Computed values

We ran RPBE + transition-state theory with r²SCAN vibrations on V_Pd at the Si-terminated (100) surface of MnP-type PdSi (ideal bulk-truncated surface) (remark: the same calculation in r2SCAN missed its lab check on pure metals' adatoms; its lowest form is Si vacancy plus Si on Pd's site; another, rearranged cut of this plane is lower; this ideal face wouldn't be stable in equilibrium) and found that its log₁₀(D∥ / cm² s⁻¹) of the defect at 300 °C, parallel to [010] is -11.4.

We ran r²SCAN + transition-state theory with r²SCAN vibrations on V_Si at the Pd-terminated (112̄0) surface of Fe₂P-type Pd₂Si (most stable termination, unreconstructed) (remark: this method missed its lab check on pure metals' adatoms; its lowest form is Pd vacancy plus Pd on Si's site; the vibrations may not be converged with the k-points; a lower path may exist; this ideal face wouldn't be stable in equilibrium; the crystal distorts easily, so it may depend on the cell; may be far off, as the crystal is nearly unstable) and found that its log10 of the defect diffusivity perpendicular to [001] in cm²/s at 300 °C is -11.3, its log10 of the surface mass-transport diffusivity δD (cm³/s) at 100 °C across [001], stoichiometric crystal is -40.2, its log10 of the surface mass-transport diffusivity δD (cm³/s) at 300 °C across [001], stoichiometric crystal is -30.5 and its log10 of the surface mass-transport diffusivity δD (cm³/s) at 400 °C across [001], stoichiometric crystal is -27.7.